Crystal  System  Theory  Result
gaseous Sb(iPr)Cl2  name: dichloro(isopropyl)antimony  ωB97X-D3(BJ)  Sb–C distance (center to ligand) 2.143 Å; Sb–Cl distance (center to ligand) 2.338 Å; min ∠C-Sb-Cl 95 °; widest C–Sb–Cl angle 96 °; Cl-Sb-Cl bond angle 98 °
gaseous SbPh3  -  PBE0-D3(BJ)  Sb-C bond distance, center to ligand 2.146 Å; intrinsic atomic orbital partial charge on the central antimony 0.72 e; Bader partial charge on the Sb centre 1.14 e
gaseous Sb(vinyl)3  name: trivinylantimony  ωB97X-D3(BJ)  Sb–C distance (center to ligand) 2.123 Å; smallest C–Sb–C bond angle 94 °; maximum C–Sb–C valence angle 96 °
gaseous SbEtCl2  name: dichloro(ethyl)antimony  ωB97X-D3(BJ)  Sb–C distance (center to ligand) 2.135 Å; Sb–Cl distance (center to ligand) 2.338 Å; min ∠C-Sb-Cl 95 °; widest C–Sb–Cl angle 96 °; Cl-Sb-Cl bond angle 98 °